Computed values

When NiDySb2 (space group P4/nmm, #129) is calculated with r2SCAN, from the Fermi surface, the average unscreened plasma frequency is 4.11 eV.